First-principles data

* tetragonal Hf1 Sc2 Te2 (space group I4/mmm, No. 139): r2SCAN+rVV10 compression modulus 42 GPa
* rhombohedral P1 Se2 Ti2 (space group R-3m, No. 166): DFT-r2SCAN compression modulus 40 GPa
* KPdSn3 (space group I4mm): DFT-r2SCAN compression modulus 52 GPa
* monoclinic Ga2 Nb1 Rh3 (space group P21/m, No. 11): DFT-r2SCAN compression modulus 220 GPa
* perovskite-type YRh3B (space group Pm-3m, No. 221): DFT-PBEsol compression modulus 203 GPa
* triclinic La1 Mo1 O5 (space group P-1, No. 2): DFT-r2SCAN compression modulus 80 GPa
* SrCoAl4 (space group Cmcm): DFT-r2SCAN compression modulus 70 GPa
* triclinic Hg10 Pb1 S8 Tc1 Te4 (space group P1, No. 1): r2SCAN+rVV10 compression modulus 39 GPa
* cubic Co17 Ni12 (space group I-43m, No. 217): DFT-r2SCAN compression modulus 206 GPa
* monoclinic Mo2 Ni1 O7 (space group P21, No. 4): r2SCAN+U compression modulus 29 GPa
* cubic K1 Sb1 Sr1 (space group F-43m, No. 216): r2SCAN+rVV10 compression modulus 24 GPa
* FeNi2Si3 (space group P-3m1): DFT-r2SCAN compression modulus 202 GPa